DFT results

formula; symmetry; case; method; formation energy [eV]
Si4Ge3C; P-42m, No. 111; neutral Ge antisite on the Si site, under -3% of biaxial strain in the (001) plane, 32-atom cell, from the pure elements; MACE-MPA-0 (machine-learned potential); 0.05
willemite-II Si3N4; -; neutral N vacancy, 28-atom cell, N-rich; PBE; 5.17